DFT results

1. ZnF2(110) with an extra ZnF2 formula unit, reaction Zn(acac)* + F* + Hacac(g) → Zn(acac)2* + HF(g) at the added Zn atom (originally bonded to 5 F), surface unit cell of 1.65 nm²: ωB97M-V//r2SCAN+rVV10 (remark: not checked against measurements) reaction energy of the ligand's uptake -0.57 eV
2. clean m-ZrO2(-111), reaction Zr(CH3COO)* + CH3COOH(g) → Zr(CH3COO)2* + H* (on O) at a top Zr atom (originally bonded to 6 O), surface unit cell of 1.33 nm²: r2SCAN+rVV10 (remark: not checked against measurements; a state may be metastable) reaction energy of the ligand's uptake -2.08 eV
3. LiF (100), reaction Li* + F* + H(Me2amd)(g) → Li(Me2amd)* + HF(g) (Me2amd = N,N'-dimethylacetamidinate) at a top Li atom (originally bonded to 5 F), surface unit cell of 1.18 nm²: RPBE//r2SCAN+rVV10 (remark: not checked against measurements) reaction energy of the ligand's uptake 2.50 eV
4. amorphous AlOF, reaction AlI* + F* + HI(g) → AlI2* + HF(g) at a top Al atom (originally bonded to 4 F and 2 O), rebuilt surface, 1.39 nm² simulation cell: rev-vdW-DF2//r2SCAN+rVV10 (remark: not checked against measurements; a state may be metastable; one site of one small amorphous model) reaction energy of the ligand's uptake 0.78 eV
5. bare amorphous HfO2 surface, reaction Hf(OCH3)3* + CH3OH(g) → Hf(OCH3)4* + H* (on O) at a top Hf atom (originally bonded to 5 O), surface unit cell of 1.19 nm²: ωB97M-V//r2SCAN+rVV10 (remark: not checked against measurements; a state may be metastable; one patch of a glass that a learned potential made) reaction energy of the ligand's uptake -0.63 eV
6. bare rutile SnO2(110), reaction Sn* + CF3COOH(g) → Sn(CF3COO)* + H* (on O) at a top Sn atom (originally bonded to 5 O), 1.29 nm² cell: ωB97M-V//r2SCAN+rVV10 (remark: not checked against measurements; sensitive to the slab's thickness) reaction energy of the ligand's uptake -3.26 eV
7. (01-12) surface of α-AlF3 at its pentacoordinate site, reaction Al* + F* + SiBr4(g) → AlBr* + SiFBr3(g) at a top Al atom (originally bonded to 5 F), surface unit cell of 1.92 nm²: r2SCAN+rVV10 (remark: not checked against measurements; a state may be metastable) reaction energy of the ligand's uptake 0.50 eV
8. a-Al2O3 surface, F surface density 7.2 nm⁻², reaction Al(HCOO)* + F* + HCOOH(g) → Al(HCOO)2* + HF(g) at a top Al atom (originally bonded to 2 O and 2 F), surface unit cell of 1.11 nm²: HSE06-D3(BJ)//r2SCAN+rVV10 (remark: not checked against measurements; a state may be metastable; one patch of a glass that a learned potential made; the surface is metastable, as it has a lower form) reaction energy of the ligand's uptake 0.14 eV
9. pristine MgO(100) surface, reaction MgCl2* + NH3(g) → MgCl2(NH3)* at a top Mg atom (originally bonded to 5 O), surface unit cell of 1.41 nm²: r2SCAN+rVV10 (remark: not checked against measurements; a state may be metastable) reaction energy of the ligand's uptake -0.86 eV
10. β-ZrF4(100), reaction Zr* + F* + HNMe2(g) → Zr(NMe2)* + HF(g) at a top Zr atom (originally bonded to 6 F), 1.54 nm² cell: r2SCAN+rVV10 (remark: not checked against measurements) reaction energy of the ligand's uptake 0.62 eV
11. amorphous HfOF2, reaction Hf* + F* + Al(CH3)3(g) → Hf(CH3)* + AlF(CH3)2(g) at a top Hf atom (originally bonded to 6 F), surface unit cell of 1.39 nm²: rev-vdW-DF2//r2SCAN+rVV10 (remark: not checked against measurements; one site of one small amorphous model) reaction energy of the ligand's uptake 0.24 eV
12. fluorinated hexagonal wurtzite (P6_3mc) ZnO(10-10) with 11.9 F/nm², reaction Zn* + F* + iPrOH(g) → Zn(OiPr)* + HF(g) at a top Zn atom (originally bonded to 4 F and 1 O), surface unit cell of 1.34 nm²: HSE06-D3(BJ)//r2SCAN+rVV10 (remark: not checked against measurements; the surface is metastable, as it has a lower form) reaction energy of the ligand's uptake -0.29 eV
13. CoCl2(10-14), reaction Co* + DME(g) → Co(DME)* (DME = 1,2-dimethoxyethane) at a top Co atom (originally bonded to 5 Cl), 1.49 nm² cell: RPBE//r2SCAN+rVV10 (remark: not checked against measurements) reaction energy of the ligand's uptake 0.27 eV
14. fluorinated β-Ga2O3(010), θ(F) = 11.6 nm⁻², reaction Ga(HCOO)* + F* + HCOOH(g) → Ga(HCOO)2* + HF(g) at a top Ga atom (originally bonded to 3 F and 2 O), surface unit cell of 1.37 nm²: rev-vdW-DF2//r2SCAN+rVV10 (remark: not checked against measurements; the surface is metastable, as it has a lower form) reaction energy of the ligand's uptake -0.37 eV
15. MgF2(110), reaction Mg* + F* + HCOOH(g) → Mg(HCOO)* + HF(g) at a top Mg atom (originally bonded to 5 F), 1.58 nm² cell: rev-vdW-DF2//r2SCAN+rVV10 (remark: not checked against measurements) reaction energy of the ligand's uptake -0.28 eV
16. fluorinated bixbyite Y2O3(111), F areal density 3.1 × 10¹⁴ cm⁻², reaction Y* + F* + Sn(acac)2(g) → Y(acac)* + SnF(acac)(g) at a top Y atom (originally bonded to 3 O and 3 F), surface unit cell of 1.94 nm²: ωB97M-V//r2SCAN+rVV10 (remark: not checked against measurements; a state may be metastable) reaction energy of the ligand's uptake 0.05 eV
17. InF3(01-12), reaction In(py)* + pyridine(g) → In(py)2* (py = pyridine) at a top In atom (originally bonded to 6 F), 1.17 nm² cell: HSE06-D3(BJ)//r2SCAN+rVV10 (remark: not checked against measurements; a state may be metastable; crowded by its periodic images) reaction energy of the ligand's uptake -0.88 eV
18. six-coordinated surface site of ScF3(100), reaction ScI* + F* + SiI4(g) → ScI2* + SiFI3(g) at a top Sc atom (originally bonded to 6 F), surface unit cell of 1.62 nm²: ωB97M-V//r2SCAN+rVV10 (remark: not checked against measurements) reaction energy of the ligand's uptake -0.48 eV
19. amorphous HfF4, reaction HfI2* + F* + SiI4(g) → HfI3* + SiFI3(g) at a top Hf atom (originally bonded to 6 F), surface unit cell of 1.39 nm²: RPBE//r2SCAN+rVV10 (remark: not checked against measurements; a state may be metastable; one site of one small amorphous model) reaction energy of the ligand's uptake 0.46 eV
20. YF3 (010), reaction Y* + F* + Al(CH3)3(g) → Y(CH3)* + AlF(CH3)2(g) at a top Y atom (originally bonded to 8 F), surface unit cell of 1.66 nm²: rev-vdW-DF2//r2SCAN+rVV10 (remark: not checked against measurements) reaction energy of the ligand's uptake 0.77 eV
21. HfF4(100) with an extra HfF4 formula unit, reaction HfCl* + F* + HCl(g) → HfCl2* + HF(g) at the added Hf atom (originally bonded to 6 F), surface unit cell of 1.52 nm²: ωB97M-V//r2SCAN+rVV10 (remark: not checked against measurements) reaction energy of the ligand's uptake 0.23 eV
22. NiCl2 (10-14), reaction Ni(NMe3)* + NMe3(g) → Ni(NMe3)2* at a top Ni atom (originally bonded to 5 Cl), surface unit cell of 1.44 nm²: RPBE//r2SCAN+rVV10 (remark: not checked against measurements) reaction energy of the ligand's uptake 1.24 eV
23. fluorinated bixbyite In2O3(111), with 3.4 F per nm², reaction In* + F* + Al(CH3)3(g) → In(CH3)* + AlF(CH3)2(g) at a top In atom (originally bonded to 3 O and 3 F), 1.78 nm² cell: RPBE//r2SCAN+rVV10 (remark: not checked against measurements; a state may be metastable) reaction energy of the ligand's uptake -0.03 eV
24. bare bixbyite Sc2O3(111), reaction Sc(HCOO)* + HCOOH(g) → Sc(HCOO)2* + H* (on O) at a top Sc atom (originally bonded to 5 O), 1.67 nm² cell: rev-vdW-DF2//r2SCAN+rVV10 (remark: not checked against measurements; a state may be metastable) reaction energy of the ligand's uptake -1.22 eV